Simulation summary

Q: What does r²SCAN+rVV10 give for monoclinic C14H12ClNO (space group Pc, #7)?
A: The formation energy per atom is -0.1 eV per atom.

Q: What does r2SCAN give for orthorhombic Rb2HPO3 (space group Pnma, #62)?
A: The formation energy per atom is -2.0 eV per atom.

Task: estimate the r²SCAN+rVV10 result for monoclinic ZrIBr (space group P21/m, #11).
Answer: formation energy per atom -1.3 eV per atom

Task: estimate the r2SCAN result for orthorhombic Ba3Rh8B6 (space group Fmmm, #69).
Answer: formation energy per atom -0.5 eV per atom

Task: estimate the r2SCAN result for tetragonal ZrRu2Si2 (space group I4/mmm, #139).
Answer: formation energy per atom -0.8 eV per atom

Task: estimate the r2SCAN result for Tl3ThF7 (space group Cmcm).
Answer: formation energy per atom -3.1 eV per atom

Task: estimate the r2SCAN result for Sc12NbC7 (space group R-3).
Answer: formation energy per atom -0.6 eV per atom

Q: What does r2SCAN give for hexagonal DyPdSb (space group P63mc, #186)?
A: The formation energy per atom is -1.2 eV per atom.

Task: estimate the r2SCAN result for orthorhombic BaSr2RhO5 (space group Immm, #71).
Answer: formation energy per atom -2.4 eV per atom

Task: estimate the r2SCAN result for cubic Mg4In3Ga3 (space group I-43d, #220).
Answer: formation energy per atom 0.0 eV per atom

Q: What does r2SCAN give for SrPdAgSi2 (space group I-4m2)?
A: The formation energy per atom is -0.5 eV per atom.

Task: estimate the r2SCAN result for orthorhombic WCo2B4 (space group Immm, #71).
Answer: formation energy per atom -0.3 eV per atom

Task: estimate the r²SCAN+rVV10 result for orthorhombic Ba2InAlSe5 (space group Cmc21, #36).
Answer: formation energy per atom -1.6 eV per atom

Q: What does r2SCAN give for orthorhombic CeRuS3 (space group Pnma, #62)?
A: The formation energy per atom is -1.4 eV per atom.

Task: estimate the r²SCAN+rVV10 result for trigonal Ta2WTe2Se4 (space group P3m1, #156).
Answer: formation energy per atom -0.6 eV per atom

Task: estimate the r2SCAN result for K2TaO3F (space group I4mm).
Answer: formation energy per atom -2.9 eV per atom